At the MACE-MPA-0 (machine-learned potential) level, NbCu$_{2}$ [P6/mmm] shows a B$_{0}$ of 181 GPa.